Calculated properties

At the HSE06 (partly with r2SCAN force constants) + T-matrix and Boltzmann transport level, carbon-site antimony in 4H-silicon carbide (4H polytype, C(h) site, q = +1, no phonon-carrier scattering, directionally averaged) (remark: the same calculation in r2SCAN missed its lab check on dopants that give free carriers; the defect's scattering is probably a little low; from a small supercell, whose images affect the defect strongly) shows a lattice heat conductivity for 1 × 10¹⁷ defects per cubic centimetre at 300 K of 464 W/mK, a phonon heat conductivity for 1 × 10¹⁸ defects per cubic centimetre at 300 K of 422 W/mK, a κ_L at 300 K with 1 × 10¹⁹ defects/cm³ of 316 W/mK and a 300 K lattice thermal conductivity at a defect density of 1E20 cm-3 of 151 W/mK.